Simulation summary

bare W(110), surface W atom (bonded to 10 W, and to C and Ru of the adsorbate; 0.1 Å above the adsorbate-free surface's top heavy atom; one of 2 alike) beside intact adsorbed (2,4-dimethylpentadienyl)(ethylcyclopentadienyl)ruthenium, coverage 0.88 per nm² by r²SCAN on r²SCAN+rVV10 geometries (remark: partly dissociated, with a bond stretched by over 18%) => Bader atomic charge q(W) in the electronic ground state 0.23 e, Bader charge of W with the core hole (hole charge included) -0.36 e